Calculated properties

| formula | symmetry | system | theory | lowest optical phonon at the zone centre (negative if imaginary) [cm⁻¹] |
|---|---|---|---|---|
| Pt2S3Se3Ta | P3m1, No. 156 | [1-100] axis strained uniaxially by -1.6% | rVV10 | 21.79 |